First-principles data

At the r²SCAN level, a neutral vacancy on the Ga sublattice (site 3 of 3) in monoclinic Ga3AlNAs3 in Pm (32-atom host supercell) (remark: doubtful: the result may have an error that comes from the set-up or the analysis) shows an average outward displacement of the defect's nearest neighbors of 0.406 angstrom. At the r²SCAN level, a neutral vacancy on the Cu sublattice in cubic TaRhCuGa in F-43m (32-atom host supercell) shows an average outward displacement of the defect's nearest neighbors of -0.061 angstrom and a maximum change in position of a host atom of 0.110 angstrom. At the r²SCAN level, a neutral vacancy on the Al sublattice in monoclinic AuAlS2 in P2/c (32-atom host supercell) shows an average outward displacement of the defect's nearest neighbors of 0.064 angstrom and a maximum change in position of a host atom of 0.185 angstrom. At the r²SCAN level, neutral antisite Au on the La sublattice (site 1 of 3) in orthorhombic La5Rh2Au in Fmmm (32-atom host supercell) shows an average outward displacement of the defect's nearest neighbors of 0.071 angstrom and a maximum change in position of a host atom of 0.267 angstrom. At the r²SCAN level, neutral antisite Rh on the Fe sublattice in tetragonal SrFeRhAs2 in I-4m2 (25-atom host supercell) shows an average outward displacement of the defect's nearest neighbors of 0.118 angstrom and a maximum change in position of a host atom of 0.129 angstrom. According to PBEsol, neutral antisite Hg on the Cd sublattice (next to 2 S and 2 Te) in orthorhombic Cd2Hg2STe3 in Pmm2 (32-atom host supercell) has an average outward displacement of the defect's nearest neighbors of 0.022 angstrom and a maximum change in position of a host atom of 0.055 angstrom. According to r2SCAN+D3(BJ), a neutral vacancy on the Bi sublattice in rhombohedral Po2Bi2Se in R-3m (35-atom host supercell) has an average outward displacement of the defect's nearest neighbors of -0.044 angstrom and a maximum change in position of a host atom of 0.203 angstrom. At the r²SCAN level, neutral antisite Al on the Zn sublattice in tetragonal WZnAl2 in I-4m2 (36-atom host supercell) shows an average outward displacement of the defect's nearest neighbors of 0.010 angstrom and a maximum change in position of a host atom of 0.043 angstrom. At the r²SCAN level, a neutral vacancy on the Ge sublattice (site 4 of 4) in monoclinic Ge2Si3 in Cm (30-atom host supercell) shows an average outward displacement of the defect's nearest neighbors of -0.627 angstrom and a maximum change in position of a host atom of 2.213 angstrom. According to PBEsol, a neutral Rh vacancy (4-fold site) in Yb4Rh7Ge6 in Im-3m (34-atom cell) has an average outward displacement of the defect's nearest neighbors of 0.028 angstrom and a maximum change in position of a host atom of 0.085 angstrom. According to PBEsol, a neutral vacancy on the Pd sublattice in tetragonal CrPdAu2 in P4/mmm (32-atom host supercell) has an average outward displacement of the defect's nearest neighbors of -0.026 angstrom and a maximum change in position of a host atom of 0.036 angstrom. According to r²SCAN, a neutral Cu vacancy in CsLiCu2Br4 in I222 (32-atom cell) has an average outward displacement of the defect's nearest neighbors of -0.615 angstrom and a maximum change in position of a host atom of 1.227 angstrom.